1. (110) LaNiSi surface (space group I4_1md, #109), 4.4 Å thick: r2SCAN meta-GGA work function 2.92 eV